Computed values

Compound & Symmetry & Theory & Result \\
\hline
C30H30ClNO6S & P1 & HSE06 hybrid DFT & calculated direct gap E$_g$^dir 3.67 eV; calculated E$_g$^SOC 3.66 eV \\
MgO$_{12}$V$_5$ & P1 & HSE06 hybrid DFT & calculated direct gap E$_g$^dir 1.77 eV \\